DFT results

DD-RSH-CAM predicts that Ge on Ti's site in anatase TiO2 (space group I41/amd) has a lowest stable charge state of 0.00 e.
r2SCAN ΔSCF on r2SCAN+rVV10 geometries predicts that a surface Zn atom (bonded to 3 O, and to N of the adsorbate; 1.6 Å below the adsorbate-free surface's top heavy atom) beside intact adsorbed pyridine on bare a-InGaZnO<sub>4</sub> surface (θ = 0.86 nm⁻²) (remark: its lab check passed, but had no case like this; one small patch, and a learned potential made the glass; its calibration, in a metal, may not carry over) has a Zn 2p3/2 binding energy (referenced to the vacuum level of the adsorbate-free surface, calibrated to one measured line) of 1027.33 eV.